{"compound": "C4Br4S3", "space_group": "P-1, #2", "method": "HISS+SOC", "computed direct band gap [eV]": 3.008}
{"compound": "MgPbS2", "space_group": "Pmc2_1, #26", "method": "DD-RSH-CAM", "computed direct band gap [eV]": 3.509}
{"compound": "Mg2Cd2S3Se", "space_group": "Cmm2, #35", "method": "B1WC", "computed direct band gap [eV]": 2.834}
{"compound": "YCuSnS3", "space_group": "P2_1/m, #11", "system": "(001) plane strained biaxially by +3%", "method": "DD-RSH-CAM+SOC", "computed direct band gap [eV]": 2.419}
{"compound": "Ba2SnO2Se2", "space_group": "P2_1/m, #11", "method": "HSE06 hybrid DFT", "computed direct band gap [eV]": 2.647, "median optical excitation energy [eV]": 6.917}
{"compound": "Cs4Ca4AsPSb2", "space_group": "Aem2, #39", "system": "P = 4.5 GPa", "method": "HSE06 hybrid DFT", "computed direct band gap [eV]": 2.408}
{"compound": "ordered Hf0.25Zr0.75Se3", "space_group": "Cm, #8", "system": "+1.5% axial strain in the [010] direction", "method": "r²SCANh", "computed direct band gap [eV]": 1.596}
{"compound": "Cd4HgSTe4", "space_group": "R3m, #160", "method": "GW (G0W0 from r²SCAN)", "computed direct band gap [eV]": 0.656}